Calculated properties

Formula	System	Functional	Remark	Infrared intensity (per cell, field normal to the surface) [km/mol]
hydroxylated monoclinic HfO2(-111), with 2.3 terminal OH and 2.3 bridging OH per nm²	band of the bend of OH bonded to two Hf (the lower in wavenumber of 2 such; 2 modes per cell) at the reacting site before the step O-H* + MoF6 → O-MoF5* + HF, 1.3 nm² cell	r²SCAN+rVV10	not checked against measurements; other bonds also changed, which the equation doesn't show	60